DFT-LDA predicts that titanium at the magnesium position (TiMg) in hexagonal MgB2 (1-in-8 replacement) has a density of states N(E) averaged over approximately EF ± 0.4 eV of 0.253 states/eV per atom.
DFT (PBEsol) predicts that a neutral interstitial hydrogen atom (H_i) in La2Pd3AlSi4 in P-4m2 (periodic cell with 40 atoms) has a density of states N(E) averaged over approximately EF ± 0.4 eV of 0.321 states/eV per atom.
DFT (PBEsol) gives the (101) surface of Fe2AgAl3 in P4/mmm (10.9 Å film) a net spin moment of 0.25 Bohr magnetons per atom.
EAM (force field) predicts that TiAu2Cu in P4/mmm (remark: doubtful: it relaxed to a cell whose proportions differ from the given one's by over 8%; without LO-TO splitting) has a top zone-centre optical mode of 212 1/cm.